DFT results

Formula & System & Theory & Remark & Result \\
\hline
non-crystalline In-Ga oxide of metal composition In:Ga = 1:5 & O atom (bonded to 1 In and 2 Ga; 1.76 Å from the defect) at interstitial H (charge +1; as a hydroxyl; nearest metals Ga at 2.5 Å, In at 2.6 Å, Ga at 2.6 Å, Ga at 2.7 Å and In at 2.8 Å) & r2SCAN & not checked against measurements; a learned potential made the glass; without the cell's charged background, about 0.2 eV higher per unit of positive charge; with the core hole its sign may differ & O 1s binding energy shift in the initial-state approximation, relative to the O mean in the pristine film 0.18 eV; initial-state O 1s core-level binding energy shift relative to the same atom in the defect-free structure 0.37 eV \\
sixfold-coordinated site on the α-AlF3 (01-12) surface & reaction Al(dmae)* + 2 F* → Al vacancy + AlF2(dmae)(g) (dmae = 2-dimethylaminoethoxide) at a top Al atom (originally bonded to 6 F), periodic surface cell, 1.92 nm² in area & ωB97M-V//r²SCAN+rVV10 & not checked against measurements & energy change on desorption of the etch product 5.62 eV \\